Sr2AgTe3 (space group Cmcm) by r2SCAN+rVV10 → imaginary part of the dielectric constant due to interband transitions at 0.5 eV 13, imaginary part of the dielectric constant due to interband transitions at 0.75 eV 13, imaginary part of the dielectric constant due to interband transitions at 1 eV 12, imaginary part of the dielectric constant due to interband transitions at 1.25 eV 6.3, imaginary part of the dielectric constant due to interband transitions at 1.5 eV 2.3, imaginary part of the dielectric constant due to interband transitions at 2 eV 0.77